- A15 Mo₃Ge: DFT (PBEsol) Hill-averaged shear modulus GH 129.5 GPa, polycrystalline Young's modulus (Hill) 332.9 GPa, elastic modulus C11 469.8 GPa, elastic modulus C12 152.1 GPa, elastic modulus C44 113.0 GPa, Poisson's ratio (Voigt–Reuss–Hill average) 0.285
- Na2UF6 (Immm): SevenNet-l3i5 (machine-learned potential) Hill-averaged shear modulus GH 18.71 GPa, polycrystalline Young's modulus (Hill) 48.43 GPa, Poisson's ratio (Voigt–Reuss–Hill average) 0.294, longitudinal wave speed cL in a polycrystal 3.570 km s⁻¹, S-wave velocity of the polycrystalline material 1.927 km s⁻¹, elastic Debye temperature θD 262.2 K
- Rh5Zn4Al (P4/mmm): PET-OMAD-S (machine-learned potential) Hill-averaged shear modulus GH 87.39 GPa, polycrystalline Young's modulus (Hill) 227.2 GPa, elastic modulus C11 270.6 GPa, elastic modulus C12 148.4 GPa, elastic modulus C13 150.7 GPa, elastic modulus C33 263.1 GPa
- Ba2NiLi3Si2 (P3m1): MACE-MPA-0 (machine-learned potential) Hill-averaged shear modulus GH 17.49 GPa, polycrystalline Young's modulus (Hill) 45.63 GPa, elastic modulus C11 84.16 GPa, elastic modulus C12 26.06 GPa, elastic modulus C13 17.21 GPa, elastic modulus C33 65.45 GPa
- ZnPo (F-43m): DFT (PBEsol) Hill-averaged shear modulus GH 18.64 GPa, polycrystalline Young's modulus (Hill) 48.82 GPa, elastic modulus C11 58.53 GPa, elastic modulus C12 34.76 GPa, elastic modulus C44 25.21 GPa, Poisson's ratio (Voigt–Reuss–Hill average) 0.309
- In6Te2Se3S (P3m1): rev-vdW-DF2 Hill-averaged shear modulus GH 14.06 GPa, polycrystalline Young's modulus (Hill) 35.47 GPa, elastic modulus C11 58.53 GPa, elastic modulus C12 18.26 GPa, elastic modulus C13 12.47 GPa, elastic modulus C33 31.32 GPa
- Nb-V-Ni compound NbV₄Ni (F4̄3m): PET-OMat-S (machine-learned potential) Hill-averaged shear modulus GH 37.09 GPa, polycrystalline Young's modulus (Hill) 103.4 GPa, elastic modulus C11 198.8 GPa, elastic modulus C12 144.8 GPa, elastic modulus C44 45.91 GPa, Poisson's ratio (Voigt–Reuss–Hill average) 0.394
- Y4LuSb5 (I4/m): MACE-MPA-0 (machine-learned potential) Hill-averaged shear modulus GH 35.26 GPa, polycrystalline Young's modulus (Hill) 88.20 GPa, elastic modulus C11 127.0 GPa, elastic modulus C12 31.69 GPa, elastic modulus C13 18.33 GPa, elastic modulus C33 140.5 GPa
- AgAu3Ga4O8 (R-3m): DFT (PBEsol) Hill-averaged shear modulus GH 57.95 GPa, polycrystalline Young's modulus (Hill) 156.0 GPa, elastic modulus C11 252.6 GPa, elastic modulus C12 98.03 GPa, elastic modulus C13 103.8 GPa, elastic modulus C33 452.8 GPa
- lithium mercury aluminum selenide (LiHg₂AlSe₄) (I4̄): PET-OMat-S+D3(BJ) (machine-learned potential) Hill-averaged shear modulus GH 14.95 GPa, polycrystalline Young's modulus (Hill) 40.25 GPa, elastic modulus C11 56.16 GPa, elastic modulus C12 39.61 GPa, elastic modulus C13 36.53 GPa, elastic modulus C33 55.25 GPa
- Nb-Ru-Al compound NbRu₂Al (Pm3̄m): PET-OMat-S (machine-learned potential) Hill-averaged shear modulus GH 103.8 GPa, polycrystalline Young's modulus (Hill) 267.9 GPa, ω_max(Γ) of the simulation cell 354.3 cm⁻¹, total-energy difference E − E(ordered Fm3̄m) 55.66 meV per atom, Poisson's ratio (Voigt–Reuss–Hill average) 0.290, longitudinal wave speed cL in a polycrystal 6.256 km s⁻¹
- barium strontium magnesium hydride (BaSrMgH₆) (P3m1): PET-MAD-S 1.6 (machine-learned potential) Hill-averaged shear modulus GH 37.29 GPa, polycrystalline Young's modulus (Hill) 87.51 GPa, elastic modulus C11 95.99 GPa, elastic modulus C12 18.43 GPa, elastic modulus C13 22.12 GPa, elastic modulus C33 85.03 GPa
- Sr3SnS (Pm-3m): optB86b-vdW Hill-averaged shear modulus GH 23.95 GPa, polycrystalline Young's modulus (Hill) 58.38 GPa, elastic modulus C11 90.34 GPa, elastic modulus C12 6.78 GPa, elastic modulus C44 16.20 GPa, Poisson's ratio (Voigt–Reuss–Hill average) 0.219
- tin indium selenide (SnIn₄Se₇) (P3̄m1): rev-vdW-DF2 Hill-averaged shear modulus GH 17.61 GPa, polycrystalline Young's modulus (Hill) 45.79 GPa, elastic modulus C11 83.88 GPa, elastic modulus C12 35.39 GPa, elastic modulus C13 22.94 GPa, elastic modulus C33 40.96 GPa
- rubidium lithium molybdate (P6₃): r2SCAN meta-GGA (remark: doubtful: the cell is unstable against strain in DFT) Hill-averaged shear modulus GH 11.95 GPa, polycrystalline Young's modulus (Hill) 31.32 GPa, elastic modulus C11 40.44 GPa, elastic modulus C12 19.10 GPa, elastic modulus C13 17.94 GPa, elastic modulus C33 60.23 GPa
- strontium copper sulfide (SrCuS₂) (P4/mmm): SevenNet-0 (machine-learned potential) Hill-averaged shear modulus GH 21.01 GPa, polycrystalline Young's modulus (Hill) 56.10 GPa, elastic modulus C11 118.2 GPa, elastic modulus C12 65.00 GPa, elastic modulus C13 20.89 GPa, elastic modulus C33 83.16 GPa